Simulation summary

GGA-PBEsol gives V_Te^{×} (site 1 of 6) in monoclinic MgZn2Te3 in Cm (36-atom cell, from the pure elements) an E_form of 3.15 eV. BLYP predicts that the (100) facet of tetragonal TiNbO4 in I-4m2 (7.8 Å film) has a density of states within about 0.2 eV of the Fermi energy of 0.392 states/eV per atom and a maximum local spin moment of 0.004 μB. In the lab, TiO2 (rutile, P42/mnm) shows a mean surface energy of 2.2 J/m² (surface enthalpy). MACE-MPA-0+D3(BJ) (machine-learned potential) predicts that the (100) facet of rutile (TiO2) (9.2 Å film) has a surface energy per unit area of 1.02 J/m². rev-vdW-DF2 gives a sheet of GeSb2Te4 in R3m (1 layer) (remark: doubtful) an E_vac − E_VBM of 5.32 eV. GGA-PBEsol predicts that the (11-20) facet of CuPt-ordered InAlP2 in R3m (10.1 Å film) has an E_vac − E_VBM of 5.47 eV. PET-MAD-S 1.6 (machine-learned potential) predicts that trigonal Zn2STe in P3m1 has an elastic stiffness constant C44 of 23.66 GPa. GGA-PBEsol predicts that As_Si (next to 3 Co, 1 Ni and 6 Si) in trigonal CoNi2Si6 in P-3m1 (1 in 24) has a ΔE_sub of 1.12 eV. Experimentally, bulk Si (diamond structure, Fd-3m) has a band gap of 1.1 eV (0 K). GGA-PBEsol predicts that the (110) surface of diamond cubic Si in Fd-3m (11.5 Å film, hydrogen-capped) has a theoretical energy band gap of 0.85 eV. When the (111) surface of Au (Fm-3m) is measured, the work function is 5.31 eV (fcc, (111) face). PBE+D4 predicts that the (111) facet of Au (9.4 Å film) has a WF of 5.10 eV. revPBE predicts that Zr_Sc (site 2 of 2) in rhombohedral LaSc2BiO6 in R3 (25% Zr) has a net magnetic moment of the simulation cell (spin only) of 0.990 μB and a maximum local spin moment of 0.487 μB. DFT-LDA predicts that the (100) facet of tetragonal BSbO4 in I-4 (9.6 Å film) has an electron affinity of 4.33 eV. PBE0@PBE predicts that the (100) facet of tetragonal B2AlN3 in I-4m2 (8.2 Å film) has a theoretical minimum direct band gap of 3.649 eV. DFT-LDA predicts that S_Se in orthorhombic MgSe2O5 in Pbcn (1 in 8) (remark: doubtful: it includes the strain energy of another functional's geometry) has a ΔE_sub of -1.45 eV. RPBE predicts that F_O (site 1 of 4) in orthorhombic ScAlTa2O8 in Imm2 (1 in 24) (remark: doubtful: it includes the strain energy of another functional's geometry) has a ΔE_sub of 0.65 eV. r²SCAN predicts that V_Si^{×} (next to 1 Ge and 3 Si) in trigonal GeSi4C in P3m1 (24-atom cell, from the pure elements) has an E_form of 2.42 eV. GGA-PBE predicts that orthorhombic Sc2Ta2GaAs in F222 has a formation energy of -0.51 eV/atom. GGA-PBE predicts that Cd_Al in B20 PtAl (1 in 16) has a ΔE_sub of 2.26 eV. PBE+D3(BJ) gives a neutral S vacancy in Hf2SSe2Te in P3m1 (24-atom cell, from the pure elements) an E_form of 4.60 eV. DFT-LDA gives monoclinic W2V2S5Te3 in Cm a density of states within about 0.4 eV of the Fermi energy of 0.469 states/eV per atom. r²SCAN gives trigonal LaLuO3 in P3m1 (remark: doubtful: it includes the strain energy of another functional's geometry) a formation energy of -3.81 eV/atom. DFT-LDA predicts that the (11-20) facet of rhombohedral SnPbGe2 in R3m (8.9 Å film) has a surface energy per unit area of 0.84 J/m². rev-vdW-DF2 predicts that FeCoSeTe in Pmm2 has a formation energy of -0.18 eV/atom. PBE0@PBE gives the (11-20) facet of trigonal Rb4PtPdC4 in P-3m1 (5.3 Å film) a theoretical energy band gap of 2.12 eV. GGA-PBEsol predicts that rhombohedral RuNiGe4 in R-3m has a density of states within about 0.2 eV of the Fermi energy of 0.478 states/eV per atom. r2SCAN+SOC predicts that a slab model of the (110) surface of RuAl (about 11 Å thick, with Ti for the outermost Al) has a density of states within about 0.2 eV of the Fermi energy of 0.677 states/eV per atom. PET-OMAD-S+D3(BJ) (machine-learned potential) predicts that V_Se^{×} (site 3 of 5) in monoclinic Sb8Se5S7 in Pm (40-atom cell, from the pure elements) has an E_form of 1.72 eV. HSE gives Ni_Li (site 3 of 3) in monoclinic Li4H8O4Br3Cl in Pm (12.5% Ni) (remark: doubtful) a theoretical largest energy gap near the Fermi level of 2.876 eV. DFT-LDA gives the (101) facet of tetragonal PtCuAl4 in P4/mmm (6.7 Å film) (remark: doubtful: it includes the strain energy of another functional's geometry) a surface energy per unit area of 1.34 J/m². PET-MAD-S 1.6 (machine-learned potential) gives tetragonal ScAlN2 in I4_1/amd a volume of 9.9 Å³/atom. MACE-MPA-0 (machine-learned potential) predicts that O substituting for N in Ba6N2SbBi in P-6m2 (1 in 6) has a ΔE_sub of -4.19 eV. PET-MAD-S 1.6 (machine-learned potential) gives monoclinic InAl3N2As2 in Pm a K_0 of 95 GPa. GGA-PBEsol predicts that the (110) surface of Heusler ScCu2In in Fm-3m (8.9 Å film) has a density of states within about 0.2 eV of the Fermi energy of 0.570 states/eV per atom.